First-principles data

With r2SCAN on HSE06 geometries, we obtain for the Cd-Cd pair (Cd$_{\mathrm{In}}$–Cd$_{\mathrm{In}}$) in cubic InP (space group F-43m) (charge state -1, total spin 1/2, approximate point group C2v) (remark: probably depends on the cell's size) a net spin magnetization summed over all Cd sites of 0.05 electrons, a net spin magnetization summed over all In sites of 0.02 electrons and a net spin magnetization summed over all P sites of 0.93 electrons.
Calculations on the band of the O-H stretch of weakly hydrogen-bonded OH bonded to Si (the lower in wavenumber of 2 such; one mode per cell) at the reacting site before the step O-H* + Si(nPr)Cl3 → O-SiCl3* + C3H8 on hydroxylated (101) face of α-cristobalite SiO$_2$ with 4.9 OH nm⁻² present as single silanols (simulation cell of 1.6 nm²) with r2SCAN+rVV10 (remark: such values missed their lab check in r2SCAN+rVV10) yield a vibrational frequency in the harmonic approximation of 3697 cm-1 and an ω$_{harm}$ (D in place of H) of 2693 cm-1.
Calculations on Si-site vanadium in beta-N$_4$Si$_3$ (space group P6$_3$/m) (charge -2, spin 3/2, about Cs symmetry, nucleus: N with 2 Si at 1.66 Å and 1 V at 2.00 Å, 2.0 Å from the atom with the most spin) with r2SCAN on HSE06 geometries (remark: in a test radical the isotropic part was over 25% off the all-electron value) yield an a$_{iso}$(¹⁴N) of -2.56 MHz and a ¹⁴N anisotropic hyperfine constant b (A∥ = a + 2b) of -0.03 MHz.
With rev-vdW-DF2, we obtain for subsurface interstitial H under the Si-terminated ZrSi2(021) surface (axes c < a < b, the most weakly bound atom of an adsorbed layer of 9.8 H atoms/nm² (6 per cell), with the others left on the surface, most stable site 2.58 to 5.16 Å deep) a height of H relative to the top atomic plane of the clean surface of -5.03 Å, a nearest H–Si separation of 1.64 Å, a nearest H–Zr separation of 2.03 Å, a nearest-neighbor H–H distance between this atom and the rest of the layer of 6.42 Å and an AIM atomic charge q_H of -0.63 e.
Calculations on the short-circuited Ir/o-Hf$_{0.5}$Zr$_{0.5}$O$_2$/Ir heterostructure (polar Pca2_1 phase, all layers (111)-oriented) (6 cation planes thick, ordered alloy, fcc Ir strained to fit the film, abrupt single-domain model, polarization counted from cubic fluorite, with 1 O added for each outermost cation at its top interface, polarized away from the top interface) with PBEsol on r2SCAN+rVV10 geometries (remark: not checked against measurements) yield an electric field in the film perpendicular to the interfaces (positive in the polarisation direction) of -5.4 MV/cm.
Calculations on Ti-site vanadium in rutile (O$_2$Ti) (total spin moment of 1 μB in the 0 charge state and 2 μB in the -1 charge state) with DD-r2SCAN (remark: depends on the cell's size) yield a (-/0) charge transition level above the VBM of 2.18 eV and a (-/0) charge transition level below the CBM of 1.30 eV.
Calculations on the vacancy-Sc pair (v$_{\mathrm{O}}$–Sc$_{\mathrm{Hf}}$) in HfO$_4$Zr (space group Pc) (polar orthorhombic phase, alternating Hf/Zr (001) layers, charge state -1, O site coordinated by 2 Hf (2.13–2.25 Å) and 2 Zr (2.13–2.26 Å)) with r2SCAN meta-GGA (remark: the vacancy's electrons may be shared out unevenly) yield a Bader effective charge of an individual O atom at a distance of 3.0 Å from the defect center of -1.32 e, a Bader effective charge of an individual O atom at a distance of 3.1 Å from the defect center of -1.33 e, a ⟨q$_{Bader}$⟩ over 2 O atoms at 3.2 Å from the defect centre of -1.34 e, a Bader effective charge of an individual O atom at a distance of 3.5 Å from the defect center of -1.32 e, a Bader effective charge of an individual O atom at a distance of 3.6 Å from the defect center of -1.35 e and a Bader effective charge of an individual O atom at a distance of 4.2 Å from the defect center of -1.33 e.
With r2SCAN-D4/SMD//B3LYP-D4, we obtain for the wet-etch step in which H₃PO₄ in water breaks the Al-As bond of the AlAs cluster model AlCl₂(H₂O)-AsH₂ (3 additional explicit water molecules, 1 M etchant, alternative to the lowest pathway found, incoming group binds to the metal first) (remark: this method missed its lab check; the metal has fewer neighbors than in many solids, so may react far more easily than its film; the metal may hold too few waters; ωB97M-V's barriers on metals are below measured ones) an overall free-energy barrier ΔG‡ (25 °C, largest climb from the reactants or any earlier minimum) of 55.7 kJ/mol.
With r2SCAN meta-GGA, we obtain for C diffusing interstitially in NTi (space group Fm-3m) (kick-out ground state C_N, highest-energy saddle point of three-dimensional diffusion, 2 N nearest neighbours) a shortest C-N interatomic distance of 1.40 Å, a separation of the carbon atom from the closest ideal C-neighboring nitrogen lattice site of 1.50 Å and a C hop length of 0.51 Å.
Calculations on the reaction Ir(CH2CHCHCH2)(Cp)* + O* → Ir(cyclo[CCHCHCHCH])(CH2CHCHCH2)* + OH* on Ir(111) precovered with 7.4 O per nm² (A = 1.61 nm²) with rev-vdW-DF2 (remark: this method missed its lab check on clean surfaces' barriers) yield an activation energy E$_a$ (reference: reactants adsorbed separately) of 0.73 eV.
With r2SCAN meta-GGA, we obtain for an O atom (bonded to 2 In and 1 Ga; 2.72 Å from the defect) at an O vacancy (charge 0; the missing O was bonded to 2 In, 1 Ga and 1 Zn; nearest metals Zn at 1.4 Å, In at 1.8 Å, In at 2.3 Å, Ga at 2.7 Å and Ga at 3.8 Å) in amorphous oxide with a metal composition of In:Ga:Zn = 2:3:1 (remark: not checked against measurements; a learned potential made the glass; with the core hole its sign may differ) an initial-state ΔBE(O 1s) vs. the O mean in the defect-free film of -0.24 eV and a change in the atom's initial-state O 1s binding energy on introducing the defect of 0.19 eV.
Calculations on an H atom (of a hydroxyl; nearest O at 0.972 and 2.06 Å; its O has In at 2.17 Å (which has 6 O), In at 2.20 Å (6 O)) at interstitial H (charge -1; as a hydroxyl; nearest metals In at 2.4 Å, In at 2.6 Å, Zn at 2.7 Å, Zn at 2.7 Å and In at 2.8 Å) in amorphous In-Zn mixed oxide with a molar In-to-Zn ratio of 2:1 with r2SCAN meta-GGA (remark: such values missed their lab check, which had only other elements; a learned potential made the glass; it may ionize in a larger cell; metals trap two of the electrons, and in HSE06 such forms are almost never as stable as charge +1) yield a nuclear quadrupole coupling constant C_Q of ²H of 0.279 MHz and an asymmetry parameter of the nuclear quadrupole interaction of 0.04.
With harmonic transition-state theory on r2SCAN+rVV10//rev-vdW-DF2, we obtain for the reaction Ni(CH2CHCH2)(Cp)* → Ni(cyclo[CCHCHCHCH])(CH2CHCH2)* + H* on Ni/Si-terminated NiSi(111) precovered with 2.6 H per nm² (A = 1.16 nm²) (remark: the same calculation in rev-vdW-DF2 missed its lab check on clean surfaces' barriers; the layer rearranges into a higher form than its reference, and a lower one may exist; may be too fast, as any rise to the separated fragments isn't counted) a log10(k$_f$/s⁻¹) at 200 °C of 5.0, a log10(k$_f$/s⁻¹) at 300 °C of 6.5 and a log10(k$_f$/s⁻¹) at 400 °C of 7.6.
Calculations on the transition state of the gas-phase silylation WH2Cp2 + Si2Cl6 → WH(SiCl3)Cp2 + SiHCl3 (singlet pathway) with ωB97X-D3(BJ) yield a forming Si–H bond length of 2.18 Å and a Mayer bond order of the incipient Si···H bond of 0.20.
With r2SCAN+rVV10, we obtain for AlN with dual cation substitution by Zn (8.33%) and Zr (8.33%) in the layered-hexagonal (h-BN-type) phase, layers held planar (in-plane cell vectors of the wurtzite phase's (0001) plane scaled by +2% biaxial strain, one special quasi-random Al$_{40}$Zn$_4$Zr$_4$N$_{48}$ cell) an ECN of N of 3.8 and an average length of bonds to N of 1.896 Å.
Calculations on a Zn atom (bonded to 4 O; to 5 O without the defect; 2.47 Å from the defect) at interstitial H (charge -1; as a hydroxyl; nearest metals Zn at 2.3 Å, Zn at 2.3 Å, Zn at 2.5 Å, Zn at 2.5 Å and In at 2.6 Å) in amorphous In-Zn mixed oxide with a molar In-to-Zn ratio of 1:5 with HSE06 on r2SCAN geometries (remark: such values missed their lab check; a learned potential made the glass; it may ionize in a larger cell; metals trap two of the electrons, and in HSE06 such forms are almost never as stable as charge +1) yield an electric quadrupole interaction constant C_Q(⁶⁷Zn) of -26.0 MHz.
With LC-ωPBE-D3(BJ)/SMD//B3LYP-D4 with no outer waters and a literature proton hydration energy, we obtain for the protolytic equilibrium [TeCl(OH)$_3$(H$_2$O)$_2$] ⇌ H⁺ + [TeOCl(OH)$_2$(H$_2$O)]⁻ + H$_2$O in aqueous medium (remark: the same calculation in ωB97M-V/SMD missed its lab check; the method's mean absolute error on like measurements is 4.1 log units) a pK_a at 25 °C of 6.1.
Calculations on the P-Nb pair (P$_{\mathrm{Se}}$–Nb$_{\mathrm{W}}$) in 2H-Se$_2$W (2H, expt. lattice constants, q = 0, Cs defect symmetry) with r2SCAN meta-GGA yield an average distance between the defect P atom and 2 neighboring W atoms of 2.372 Å and a net spin magnetic moment of 0 Bohr magnetons.
Calculations on an O atom (neighbours Ga at 1.83 Å (which has 4 O), Zn at 1.84 Å (4 O), Zn at 1.94 Å (5 O)) in amorphous Ga-Zn mixed oxide with a molar Ga-to-Zn ratio of 1:2 (quenched sample no. 3, free of defects, convolved with a 1 eV broadening function, energies calibrated on the observed peak of ZnO) with r2SCAN with half a core hole (remark: not checked against measurements; a learned potential made the glass) yield an O K-edge absorption intensity at the top of peak 1 of 2 (as a cross section) of 1.21 Mb and an O K-edge absorption cross section at the 2nd of 2 peaks of 0.72 Mb.
Calculations on Si-doped monoclinic Hf$_{0.75}$Zr$_{0.25}$O$_2$ (P21/c) with 3.12% of cation sites substituted (unstressed, disorder represented by a single Hf$_{23}$Zr$_8$SiO$_{64}$ quasirandom cell) with r2SCAN meta-GGA yield a mean static dielectric constant at fixed strain of 18.0, a lowest principal clamped static permittivity ε^S of 15.1, an intermediate principal static dielectric constant (strain-clamped) of 18.3 and an ε$_{max}$^S (static, largest principal value) of 20.5.
With PBEsol ΔSCF on r2SCAN+rVV10 geometries, we obtain for a surface Al atom (bonded to 3 O, and to Cl of the adsorbate; 0.5 Å above the adsorbate-free surface's top heavy atom) beside reacted SiMe2Cl2 (split into C2H6ClSi (on O) and Cl (on Al)) on pristine α-Al$_2$O$_3$(0001) (θ = 0.73 nm⁻²) (remark: its lab check passed, but had no case like this; other products may be lower) an Al 2p3/2 core-level shift with respect to the substrate line of -0.65 eV.
With DFT (PBEsol), we obtain for perovskite CaTiO3 with 2 Nd for Ca and 1 Ca vacancy in 8 formula units (lowest arrangement found, stress-free, space group Pmm2, pseudocubic axes a ≤ b ≤ c) (remark: the same calculation in PBEsol on the r2SCAN+rVV10 structure missed its lab check) an optical dielectric constant ε$_{opt}$ (E ∥ a) of 5.94, an ε$_∞$ along b of 6.19 and a high-frequency relative permittivity parallel to the c axis of 5.75.
Calculations on layered hexagonal Al$_{0.75}$Sc$_{0.25}$N, held flat, with Hf substituted on 6.25% of cation sites and 2.08% of cation sites left vacant for charge compensation (in-plane cell vectors of the wurtzite phase's (0001) plane scaled by +1% biaxial strain, one special quasi-random Al$_{32}$Sc$_{12}$Hf$_3$N$_{48}$ cell) with DFT (PBEsol) (remark: not checked against measurements) yield a total energy difference with respect to the wurtzite-phase film of 107.0 meV per formula unit.
With rev-vdW-DF2, we obtain for a 5-atom Rh cluster on hydroxylated monoclinic HfO$_2$(-111), with 2.3 terminal OH and 2.3 bridging OH per nm² (adsorbed without reacting with the surface) (remark: the same calculation in r2SCAN+rVV10 missed its lab check) an energy of the non-flat (heaped or upright) geometry referenced to the flat-lying geometry of -0.92 eV.
Calculations on the gas-phase ion-pair formation e⁻ + Ni(Me-amd)2 → Ni(Me-amd)⁺ + Me-amd⁻ + e⁻ (Me-amd: N,N'-dimethylacetamidinato) with ωB97M-V//ωB97X-D3(BJ) (remark: not checked against measurements) yield a thermodynamic energy threshold E$_{thr}$ at 0 K of 8.32 eV.
Calculations on the aqueous cleavage of the Si-Si bond of SiH(SiH3)(OH)-SiH3 (a cluster model of silicon) by OH⁻ with N(CH3)4⁺ (3 further explicit waters, etchant at 1 mol/L, its parts already together, associative path) with PBE0-D3(BJ)/SMD//B3LYP-D4 (remark: this method missed its lab check) yield an overall free-energy barrier ΔG‡ (25 °C, largest climb from the reactants or any earlier minimum) of 57.9 kJ/mol and a log10 of the pseudo-first-order Eyring rate constant per bond in s⁻¹ at 25 °C and 1 mol/L preassociated etchant of 2.7.
With r2SCAN+rVV10, we obtain for the reaction SiH3(g) + H* → SiH4(g) (abstraction by a radical) at a surface Sn atom next to Ge on H/Ge(001)-(2×1) (surface supercell of 2.56 nm²) a ΔZPE of reaction (separated reactants → separated products) of 0.10 eV.
With PBEsol on HSE06 geometries, we obtain for Si-site Co (Co$_{\mathrm{Si}}$) in zinc-blende GeSi (space group F-43m) (an ordered alloy, charge -1, spin 1, about Cs symmetry, nucleus: Si with 4 Ge at 2.39 to 2.41 Å, 3.93 Å from the atom with the most spin, mean of 4 alike) (remark: the isotropic part lacks core polarization) an A$_{iso}$(²⁹Si) of -10.0 MHz and a b(²⁹Si) (A∥ = a + 2b) of -1.41 MHz.
With HSE06 hybrid DFT, we obtain for S on N's site with added H near the interface of SiO2 on the polar faces of GaN (3.9 Å deep in GaN, interface 1, Ga-face (0001) GaN/SiO$_2$) (remark: one site in one model; this method missed its lab check) an isotropic Ga-69 hyperfine coupling constant of the atom with the largest spin density, charge state +1 of 2977.1 MHz.
With BEEF-vdW on rescaled rev-vdW-DF2 geometries, we obtain for a single hydrogen atom substituted into the ruthenium lattice 2.3 Å beneath the (10-11) face (vacancy formation included, H at the side of the vacancy) (remark: the same calculation in rev-vdW-DF2 missed its lab check on pure metals) a substitution energy of H for Ru, H from gaseous ½ H$_2$, Ru returned to solid Ru of 2.69 eV and an E$_{seg}$ (vs. equivalent site 4.4 Å deep, negative when this site is preferred) of 0.02 eV.
Calculations on a Ga atom (bonded to 4 O at 1.81 to 1.86 Å) in amorphous oxide with a metal composition of In:Ga:Zn = 2:1:3 (quenched structure 5, no defects) with LAK on r2SCAN geometries (remark: such values missed their lab check; a learned potential made the glass) yield a quadrupole interaction constant C_Q of the ⁷¹Ga nucleus of 18.3 MHz.
With r2SCAN meta-GGA, we obtain for O diffusing interstitially in CMo$_2$ (space group Pbcn) (remark: not checked against measurements; the lowest interstitial has a host atom off its site, which may take a high barrier to reach; in the undisturbed crystal it would dissolve less, bind to vacancies more strongly and perhaps move faster; reaching this path from the most stable site may cost more) an activation energy for migration along [001] neglecting zero-point energy of 0.86 eV and a zero-point-corrected activation energy for migration in the [001] direction of 0.81 eV.